DFT results

At the r²SCAN level, a mercury-for-zinc substitution (HgZn) in monoclinic Cd$_{2}$ZnWO$_{6}$ (space group P2$_{1}$/c) (1 of 4 replaced) shows a ΔE$_{sub}$ of 3.39 eV.
According to r²SCAN+rVV10, a carbon-for-nitrogen substitution (CN) (next to 4 Sc and 2 Y) in monoclinic YSc$_{6}$InN$_{8}$ (space group C2/m) (1 of 16 replaced) has a ΔE$_{sub}$ of 4.22 eV.
According to PET-OMAD-S (machine-learned potential), a lithium-for-magnesium substitution (LiMg) in cubic Rb$_{2}$NaMgF$_{6}$ (space group Fm-3m) (1 of 4 replaced) has a ΔE$_{sub}$ of 6.03 eV.
According to r²SCAN, a tantalum-for-zirconium substitution (TaZr) (14-fold site) in hexagonal Zr$_{9}$Mo$_{4}$O$_{3}$ (space group P6$_{3}$/mmc) (1 of 18 replaced) has a ΔE$_{sub}$ of 0.75 eV.
According to r²SCAN+rVV10, an osmium-for-iron substitution (OsFe) in cubic HfCrFeAl (space group F-43m) (1 of 8 replaced) (remark: doubtful) has a ΔE$_{sub}$ of -1.08 eV.
At the MS1 level, a thallium-for-indium substitution (TlIn) (site 2 of 2) in monoclinic Y$_{2}$ScIn$_{3}$Se$_{6}$ (space group C2/m) (1 of 12 replaced) (remark: doubtful: it includes the strain energy of another functional's geometry) shows a ΔE$_{sub}$ of -0.43 eV.
At the r²SCAN+D3(BJ)-ATM+SOC level, Hg substituting for Cu in Sr2CuZn2Sb3 (space group P63/mmc) (1 in 6) shows a ΔE$_{sub}$ of 0.55 eV.
According to PBEsol+D3(BJ), a tin-for-antimony substitution (SnSb) in hexagonal NaGeSb (space group P6$_{3}$mc) (1 of 8 replaced) (remark: doubtful: it includes the strain energy of another functional's geometry) has a ΔE$_{sub}$ of 0.21 eV.
At the vdW-DF3-opt2 level, Cl substituting for Se (site 4 of 10) in Nb3Se5 (space group P1) (1 in 30) (remark: doubtful: it includes the strain energy of another functional's geometry) shows a ΔE$_{sub}$ of 0.25 eV.
According to PET-MAD-S 1.6 (machine-learned potential), a lead-for-gallium substitution (PbGa) in tetragonal MgIr$_{4}$Zn$_{2}$Ga (space group P4/mmm) (1 of 4 replaced) has a ΔE$_{sub}$ of 2.29 eV.
According to PBEsol, an indium-for-silicon substitution (InSi) in hexagonal TiSiC$_{2}$ (space group P6$_{3}$mc) (1 of 8 replaced) has a ΔE$_{sub}$ of 3.22 eV.
According to LAK, Sn substituting for Sb in Sr3SbBr3 (space group Pm-3m) (1 in 4) (remark: doubtful: it includes the strain energy of another functional's geometry) has a ΔE$_{sub}$ of 2.44 eV.
At the PBEsol level, a magnesium-for-tin substitution (MgSn) in chalcopyrite ZnSnP$_{2}$ (1 of 10 replaced) shows a ΔE$_{sub}$ of 0.77 eV.
According to r²SCAN, Ga substituting for Hg in BeHg3Te4 (space group P-43m) (1 in 12) (remark: doubtful) has a ΔE$_{sub}$ of -0.04 eV.
At the LDA level, an arsenic-for-nitrogen substitution (AsN) in trigonal In$_{6}$NP$_{5}$ (space group P3m1) (1 of 4 replaced) (remark: doubtful: it includes the strain energy of another functional's geometry) shows a ΔE$_{sub}$ of -1.41 eV.
At the PBEsol level, a nitrogen-for-germanium substitution (NGe) (site 1 of 6) in monoclinic ordered Sn$_{0.2}$Ge$_{0.6}$Si$_{0.2}$ (space group Cm) (1 of 18 replaced) shows a ΔE$_{sub}$ of 1.19 eV.
At the optB86b-vdW level, Cd substituting for Ga in Sc4Ru2GaSn (space group R-3m) (1 in 4) (remark: doubtful: it includes the strain energy of another functional's geometry) shows a ΔE$_{sub}$ of 0.84 eV.
According to r²SCAN+rVV10, a selenium-for-tellurium substitution (SeTe) in orthorhombic Rb$_{2}$Cu$_{2}$TiTe$_{4}$ (space group C222) (1 of 16 replaced) (remark: doubtful: it includes the strain energy of another functional's geometry) has a ΔE$_{sub}$ of -0.56 eV.
At the PBEsol level, a zirconium-for-bismuth substitution (ZrBi) in monoclinic YTl$_{2}$BiS$_{4}$ (space group P2/m) (1 of 4 replaced) shows a ΔE$_{sub}$ of -2.72 eV.
According to HSE06, Ti substituting for Hg in stannite Cu2HgGeS4 (space group I-42m) (1 in 5) (remark: doubtful: it includes the strain energy of another functional's geometry) has a ΔE$_{sub}$ of -1.32 eV.
At the SevenNet-l3i5 (machine-learned potential) level, a cobalt-for-rhodium substitution (CoRh) (12-fold site) in monoclinic LaSc$_{2}$Rh$_{9}$ (space group C2/m) (1 of 27 replaced) shows a ΔE$_{sub}$ of 0.34 eV.
According to PBEsol, a tin-for-tellurium substitution (SnTe) in tetragonal Cu$_{2}$CdGeTe$_{4}$ (space group I-42m) (1 of 16 replaced) (remark: doubtful) has a ΔE$_{sub}$ of 1.07 eV.
According to PBEsol, Cl substituting for Se in Y2TeSe (space group R3m) (1 in 7) has a ΔE$_{sub}$ of 1.31 eV.
At the PBEsol level, Hf substituting for V in Ta2VSi2 (space group P4/mbm) (1 in 6) shows a ΔE$_{sub}$ of -0.16 eV.